- perovskite BaTiO3 with 2 K for Ba and 1 O vacancy in 8 formula units, lowest arrangement found, stress-free, space group Cm, pseudocubic axes a ≤ b ≤ c: PBEsol on r2SCAN+rVV10 geometries (remark: not checked against measurements) mean Z*aa(Ba) 2.70 e, site-averaged b-axis Born effective charge of barium 2.70 e, Born effective charge along c averaged over all Ba ions 2.90 e, mean Z*aa(K) 1.15 e, site-averaged b-axis Born effective charge of potassium 1.15 e, Born effective charge along c averaged over all K ions 1.22 e